DFT results

r2SCAN on HSE06 geometries run on HfSiO4 [I41/amd], substitutional titanium impurity at the hafnium site (Ti_Hf), charge -1, spin 1/2, about D2d symmetry, nucleus: O with 1 Si at 1.61 Å, 1 Hf at 2.08 Å and 1 Ti at 2.27 Å, 2.27 Å from the atom with the most spin, mean of 4 alike (remark: in a test radical the isotropic part was over 25% off the all-electron value) finished: isotropic ¹⁷O hyperfine coupling a = 2.10 MHz, axial ¹⁷O hyperfine coupling b (A∥ = a + 2b) = -0.55 MHz
HSE06 hybrid DFT run on ZrHfO4 [Pc], hydrogen interstitial defect complexed with a substitutional tantalum impurity at the hafnium site (H_i–Ta_Hf), polar orthorhombic phase, Hf and Zr in alternate (001) planes, charge -1, spin 1/2, about C1 symmetry, nucleus: O with 1 Ta at 2.05 Å, 2 Zr at 2.05 to 2.13 Å and 1 H at 2.28 Å, 2.05 Å from the atom with the most spin finished: isotropic ¹⁷O hyperfine coupling a = -1.51 MHz, axial ¹⁷O hyperfine coupling b (A∥ = a + 2b) = -5.66 MHz, quadrupole coupling eQVzz/h of ¹⁷O = 2.61 MHz, field-gradient asymmetry η = 0.49, net spin on the atom (in its Voronoi cell) = 0.051 electrons, net p spin on the atom (in its PAW sphere) = 0.015 electrons
r2SCAN on HSE06 geometries run on ferroelectric orthorhombic HfO2, substitutional titanium impurity at the hafnium site complexed with a substitutional fluorine impurity at the oxygen site (Ti_Hf–F_O), charge -1, spin 1, on the O site with 3 Hf at a mean 2.10 Å, about C1 symmetry, nucleus: O with 3 Hf at 2.09 to 2.18 Å and 1 Ti at 2.23 Å, 2.23 Å from the atom with the most spin (remark: the electron may be partly the host's own; in a test radical the isotropic part was over 25% off the all-electron value) finished: isotropic ¹⁷O hyperfine coupling a = -0.70 MHz, axial ¹⁷O hyperfine coupling b (A∥ = a + 2b) = 0.95 MHz
HSE06 hybrid DFT run on tetragonal TiSrO3, substitutional silver impurity at the titanium site (Ag_Ti), charge 0, spin 1/2, about C1 symmetry, nucleus: O with 1 Ag at 1.97 Å, 1 Ti at 2.03 Å and 3 Sr at 2.60 to 2.77 Å, 1.97 Å from the atom with the most spin (remark: this charge is never the stable one; some of the distortion may be the host's own) finished: isotropic ¹⁷O hyperfine coupling a = -15.2 MHz, axial ¹⁷O hyperfine coupling b (A∥ = a + 2b) = -7.55 MHz, quadrupole coupling eQVzz/h of ¹⁷O = -9.57 MHz, field-gradient asymmetry η = 0.03, net spin on the atom (in its Voronoi cell) = 0.041 electrons, net s spin on the atom (in its PAW sphere) = 0.002 electrons
PBEsol on HSE06 geometries run on MgO, substitutional titanium impurity at the magnesium site complexed with a substitutional scandium impurity at the magnesium site (Ti_Mg–Sc_Mg), charge +1, spin 1, about C2v symmetry, nucleus: O with 5 Mg at 2.10 to 2.13 Å and 1 Ti at 2.13 Å, 2.13 Å from the atom with the most spin, mean of 2 alike finished: isotropic ¹⁷O hyperfine coupling a = 0.93 MHz, axial ¹⁷O hyperfine coupling b (A∥ = a + 2b) = -2.04 MHz, quadrupole coupling eQVzz/h of ¹⁷O = 0.79 MHz, net spin on the atom (in its Voronoi cell) = 0.033 electrons
PBEsol on HSE06 geometries run on theta-Al2O3, hydrogen interstitial defect complexed with a substitutional magnesium impurity at the aluminum site (H_i–Mg_Al), charge +1, spin 1/2, on the Al site with 6 O at a mean 1.93 Å, about C1 symmetry, nucleus: O with 2 Al at 1.83 to 1.98 Å and 1 Mg at 2.11 Å, with the most spin (remark: HSE06, which gave the structure, may spread the hole too far) finished: isotropic ¹⁷O hyperfine coupling a = -18.4 MHz, axial ¹⁷O hyperfine coupling b (A∥ = a + 2b) = -66.4 MHz, quadrupole coupling eQVzz/h of ¹⁷O = -6.15 MHz, net spin on the atom (in its Voronoi cell) = 0.448 electrons
DD-PBE0 on HSE06 geometries run on cubic Y2O3 [Ia-3], substitutional nitrogen impurity at the oxygen site complexed with a substitutional nitrogen impurity at the oxygen site (N_O–N_O), charge -1, spin 1/2, about C2 symmetry, nucleus: O with 4 Y at 2.25 to 2.32 Å, 2.99 Å from the atom with the most spin, mean of 2 alike (remark: this charge is never the stable one) finished: isotropic ¹⁷O hyperfine coupling a = -1.32 MHz, axial ¹⁷O hyperfine coupling b (A∥ = a + 2b) = -1.18 MHz, quadrupole coupling eQVzz/h of ¹⁷O = -0.85 MHz, net spin on the atom (in its Voronoi cell) = 0.006 electrons
PBEsol on HSE06 geometries run on monoclinic ZrO2 [P21/c], substitutional niobium impurity at the zirconium site complexed with a substitutional germanium impurity at the zirconium site (Nb_Zr–Ge_Zr), charge 0, spin 1/2, about C1 symmetry, nucleus: O with 1 Nb at 2.07 Å and 2 Zr at 2.11 to 2.20 Å, 2.6 Å from the atom with the most spin (remark: this charge is never the stable one) finished: isotropic ¹⁷O hyperfine coupling a = -41.7 MHz, axial ¹⁷O hyperfine coupling b (A∥ = a + 2b) = -6.88 MHz, quadrupole coupling eQVzz/h of ¹⁷O = -1.18 MHz, net spin on the atom (in its Voronoi cell) = 0.060 electrons
HSE06 hybrid DFT run on beta-Ga2O3, missing oxygen atom complexed with a substitutional zinc impurity at the gallium site (v_O–Zn_Ga), charge 0, spin 1/2, on the O site with 3 Ga at a mean 1.91 Å and the Ga site with 6 O at a mean 2.00 Å, about C1 symmetry, nucleus: O with 4 Ga at 1.88 to 2.07 Å, 1.88 Å from the atom with the most spin (remark: this charge is never the stable one) finished: isotropic ¹⁷O hyperfine coupling a = -36.3 MHz, axial ¹⁷O hyperfine coupling b (A∥ = a + 2b) = -6.67 MHz, quadrupole coupling eQVzz/h of ¹⁷O = -2.48 MHz, field-gradient asymmetry η = 0.05, net spin on the atom (in its Voronoi cell) = 0.041 electrons, net s spin on the atom (in its PAW sphere) = 0.004 electrons
DD-PBE0 on HSE06 geometries run on alpha-quartz SiO2 [P3221], potassium interstitial defect complexed with a substitutional carbon impurity at the silicon site (K_i–C_Si), charge 0, spin 1/2, about C1 symmetry, nucleus: O with 1 C at 1.38 Å, 1 Si at 1.64 Å and 1 K at 2.80 Å, 1.38 Å from the atom with the most spin finished: isotropic ¹⁷O hyperfine coupling a = -10.7 MHz, axial ¹⁷O hyperfine coupling b (A∥ = a + 2b) = -16.8 MHz, quadrupole coupling eQVzz/h of ¹⁷O = -9.35 MHz, net spin on the atom (in its Voronoi cell) = 0.084 electrons
DD-PBE0 on HSE06 geometries run on ZrSiO4 [I41/amd], P on Si's site next to Y on Zr's site, charge +1, spin 1/2, about Cs symmetry, nucleus: O with 1 Si at 1.63 Å and 2 Zr at 2.15 to 2.27 Å, 2.72 Å from the atom with the most spin, mean of 2 alike finished: isotropic ¹⁷O hyperfine coupling a = -4.42 MHz, axial ¹⁷O hyperfine coupling b (A∥ = a + 2b) = -6.24 MHz, quadrupole coupling eQVzz/h of ¹⁷O = -2.52 MHz, net spin on the atom (in its Voronoi cell) = 0.034 electrons
HSE06 hybrid DFT run on A-type La2O3, substitutional antimony impurity at the lanthanum site (Sb_La), charge -1, spin 1/2, about Cs symmetry, nucleus: O with 5 La at 2.43 to 2.82 Å, 2.8 Å from the atom with the most spin (remark: this charge is never the stable one) finished: isotropic ¹⁷O hyperfine coupling a = -20.6 MHz, axial ¹⁷O hyperfine coupling b (A∥ = a + 2b) = -7.37 MHz, net spin on the atom (in its Voronoi cell) = 0.064 electrons, net s spin on the atom (in its PAW sphere) = 0.003 electrons, net p spin on the atom (in its PAW sphere) = 0.036 electrons
r2SCAN on HSE06 geometries run on ZnO, substitutional lithium impurity at the zinc site complexed with a substitutional silver impurity at the zinc site (Li_Zn–Ag_Zn), charge 0, spin 1, about Cs symmetry, nucleus: O with 2 Zn at 1.98 Å, 1 Li at 2.05 Å and 1 Ag at 2.10 Å, 2.1 Å from the atom with the most spin (remark: in a test radical the isotropic part was over 25% off the all-electron value) finished: isotropic ¹⁷O hyperfine coupling a = -35.0 MHz, axial ¹⁷O hyperfine coupling b (A∥ = a + 2b) = -28.3 MHz